DFT results

1. ordered Cs0.6Li0.4Br (#44), neutral Cs vacancy (V_Cs) (site 2 of 2), 30-atom supercell, referenced to the pure elements: vdW-DF2 (remark: doubtful: it includes the strain energy of another functional's geometry) formation energy 4.60 eV
2. Cr2Ru (#227), neutral Ru vacancy (V_Ru), 24-atom supercell, Cr-rich conditions: PET-OMat-S (machine-learned potential) formation energy 3.90 eV
3. FrHClBr (#6), neutral Br vacancy (V_Br), 32-atom supercell, referenced to the pure elements: DFT-PBEsol formation energy 3.55 eV
4. Hf4CrN5 (R-3m), neutral Cr vacancy, 40-atom cell, from the pure elements: PET-OMat-S (machine-learned potential) formation energy -0.19 eV
5. Cs2TaOCl5 (#107), neutral interstitial Ar (Ar_i), 36-atom supercell, referenced to the pure elements: r²SCAN+D3(BJ) (remark: doubtful: it includes the strain energy of another functional's geometry) formation energy 0.64 eV
6. Na2PbCdCl6 (#146), neutral Na vacancy (V_Na) (site 1 of 2), 30-atom supercell, referenced to the pure elements: DFT-r2SCAN formation energy 4.78 eV
7. Ni8Cu3 (C2/m), neutral Cu vacancy (next to 2 Cu and 10 Ni), 33-atom cell, Ni-rich: DFT-PBEsol formation energy 1.79 eV
8. Cs2UBr6 (Fm-3m), neutral Cs vacancy, 36-atom cell, from the pure elements: DFT-r2SCAN (remark: doubtful: it includes the strain energy of another functional's geometry) formation energy 3.01 eV
9. Ba3YSb3 (#15), neutral Sb vacancy (V_Sb) (next to 6 Ba and 1 Y), 28-atom supercell, referenced to the pure elements: SCAN+rVV10 (remark: doubtful: it includes the strain energy of another functional's geometry) formation energy 3.36 eV
10. Zr4NbCN4 (#160), neutral Zr vacancy (V_Zr) (site 4 of 4), 30-atom supercell, referenced to the pure elements: DFT-PBEsol (remark: doubtful: it relaxed to a cell whose proportions differ from the given one's by over 8%) formation energy 5.73 eV
11. AuAg12Sn3 (#38), neutral Sn on the Ag site (Sn_Ag) (site 6 of 7), 32-atom supercell, referenced to the pure elements: PET-OMAD-S (machine-learned potential) formation energy -0.04 eV
12. Sr2Ir4AlGe3 (#115), neutral Ge vacancy (V_Ge) (4-fold site), 30-atom supercell, referenced to the pure elements: DFT-PBEsol formation energy 2.88 eV
13. Ba2YHfO6 (#225), neutral Ba vacancy (V_Ba), 40-atom supercell, referenced to the pure elements: DFT-r2SCAN formation energy 9.45 eV
14. MgZn6Se5Te2 (R3m), neutral Se vacancy (site 3 of 5), 42-atom cell, from the pure elements: AM05 (remark: doubtful: it includes the strain energy of another functional's geometry) formation energy 3.70 eV
15. ordered Mg0.8Zn0.2Rh (#123), neutral Zn vacancy (V_Zn), 40-atom supercell, referenced to the pure elements: MACE-MPA-0 (machine-learned potential) formation energy 2.82 eV
16. Ta4Nb4AsP7 (Cm), neutral Ta-on-Nb antisite (site 3 of 4), 32-atom cell, from the pure elements: DFT-r2SCAN formation energy 0.17 eV